Measurements on TiAl (P4/mmm) find a density of 3.9 g/cm³. We ran DFT-PBEsol on titanium monoaluminide (space group P6̄m2) (superlattice with 3/3 periodicity) and found that its mass per unit volume is 3.792 g/cm³, its mean nearest-neighbour (NN) spacing is 2.794 Å, its lattice parameter a is 2.904 Å, its cell parameter along the c axis is 13.47 Å, its average distance from Ti to its 12 nearest neighbors is 2.855 Å and its average distance from Al to its 12 nearest neighbors is 2.850 Å.